Simulation summary

formula & system & theory & remark & LTC at 300 K with the defect modelled as massless and altering only the interatomic force constants [W/(m·K)] \\
\hline
4H-silicon carbide & Mo$_{\mathrm{i}}$, polytype 4H, charge state 0, defect conc. 1E20/cm³, directional avg. & HSE06 (partly with r2SCAN force constants) + T-matrix and Boltzmann transport & the same calculation in r2SCAN missed its lab check; from a small supercell, whose images affect the defect strongly & 259 \\